Cr4MnVO8 (F-43m); PET-OMat-S (machine-learned potential) (remark: not the ground state); shear modulus (Hill average): 62.76 GPa; Young's modulus (Hill average): 165.7 GPa; highest zone-centre vibration of the computed cell: 640.0 cm⁻¹; energy of mixing from Cr2VO4 and Cr2MnO4 in the Fd-3m structure: -6.156 meV/atom; Poisson's ratio (Hill average): 0.320; longitudinal speed of sound in a polycrystal: 7.158 km/s
Sr2Pt5Cd5 (Amm2); PET-OMAD-S (machine-learned potential); shear modulus (Hill average): 40.35 GPa; Young's modulus (Hill average): 107.1 GPa
Li2TaNbO6 (R3); PBEsol; shear modulus (Hill average): 38.99 GPa; Young's modulus (Hill average): 102.1 GPa; energy of mixing from LiNbO3 and LiTaO3 in the R-3 structure: 0.969 meV/atom; Poisson's ratio (Hill average): 0.309; longitudinal speed of sound in a polycrystal: 4.955 km/s; transverse speed of sound in a polycrystal: 2.603 km/s
Sn2Ge3Si3 (P3m1); PBEsol (remark: doubtful); shear modulus (Hill average): 34.97 GPa; Young's modulus (Hill average): 89.03 GPa; elastic constant C11: 110.6 GPa; elastic constant C12: 49.34 GPa; elastic constant C13: 31.07 GPa; elastic constant C33: 144.6 GPa
In2AlGaO6 (R3); MACE-MPA-0 (machine-learned potential); shear modulus (Hill average): 81.33 GPa; Young's modulus (Hill average): 210.1 GPa; elastic constant C11: 320.3 GPa; elastic constant C12: 146.1 GPa; elastic constant C13: 92.01 GPa; elastic constant C33: 241.4 GPa
Sn2SiGe3 (Imm2); PET-OMAD-S (machine-learned potential); shear modulus (Hill average): 28.73 GPa; Young's modulus (Hill average): 73.67 GPa; Poisson's ratio (Hill average): 0.282; Vickers hardness (empirical estimate): 4.338 GPa; longitudinal speed of sound in a polycrystal: 4.290 km/s; transverse speed of sound in a polycrystal: 2.364 km/s
Na2Li2Ta3NbO12 (R3); MACE-MPA-0 (machine-learned potential); shear modulus (Hill average): 63.34 GPa; Young's modulus (Hill average): 157.2 GPa; elastic constant C11: 191.0 GPa; elastic constant C12: 46.29 GPa; elastic constant C13: 58.85 GPa; elastic constant C33: 200.9 GPa
InGaAl2Sb4 (R3m); PBEsol; shear modulus (Hill average): 26.46 GPa; Young's modulus (Hill average): 67.45 GPa; elastic constant C11: 89.32 GPa; elastic constant C12: 32.14 GPa; elastic constant C13: 27.24 GPa; elastic constant C33: 97.10 GPa
NiPt3Si4 (Pm); PET-OMat-S (machine-learned potential); shear modulus (Hill average): 63.95 GPa; Young's modulus (Hill average): 170.5 GPa; Poisson's ratio (Hill average): 0.333
WMoSe4 (P-6m2); r2SCAN+D3(BJ); shear modulus (Hill average): 37.74 GPa; Young's modulus (Hill average): 91.35 GPa; elastic constant C11: 195.3 GPa; elastic constant C12: 43.89 GPa; elastic constant C13: 11.17 GPa; elastic constant C33: 52.56 GPa
Ni2Al5 (C2/m); EAM (force field) (remark: doubtful: it relaxed to a cell whose proportions differ from the given one's by over 8%); shear modulus (Hill average): 52.43 GPa; Young's modulus (Hill average): 138.0 GPa; Poisson's ratio (Hill average): 0.316; longitudinal speed of sound in a polycrystal: 6.666 km/s; transverse speed of sound in a polycrystal: 3.455 km/s; elastic Debye temperature: 482.0 K
GaAlNP (P3m1); PET-MAD-S 1.6 (machine-learned potential); shear modulus (Hill average): 63.80 GPa; Young's modulus (Hill average): 162.1 GPa; elastic constant C11: 194.2 GPa; elastic constant C12: 68.72 GPa; elastic constant C13: 69.21 GPa; elastic constant C33: 267.5 GPa